According to r2SCAN+U, orthorhombic LuCuO3 [Cmc21, No. 36] has a theoretical density of 8.14 g/cm³, a signed distance to the hull of all other phases (positive above) of 80 meV atom⁻¹ and a density of states at the Fermi energy of 0.07 per eV per atom.
At the r2SCAN level, trigonal Li4CoFeS4 [P3m1, No. 156] shows a theoretical density of 2.80 g/cm³, a signed distance to the hull of all other phases (positive above) of 69 meV atom⁻¹ and a cohesive energy per atom of 3.81 eV per atom.